Crystal, Case, Functional, Remark, "Electron-impact ionization rate coefficient (Maxwellian electrons, kT = 2 eV) [m³/s]", "Electron-impact ionization rate coefficient (Maxwellian electrons, kT = 3 eV) [m³/s]", "Electron-impact ionization rate coefficient (Maxwellian electrons, kT = 5 eV) [m³/s]", "Electron-impact ionization rate coefficient (Maxwellian electrons, kT = 10 eV) [m³/s]"
gaseous RuO(OH)2, name: dihydroxooxoruthenium, binary-encounter-Bethe (BEB) theory on G0W0 levels//ωB97X-D3(BJ), not checked against measurements; a ground state's spin is unsure, 2.2e-16, 1.9e-15, 1.3e-14, 7e-14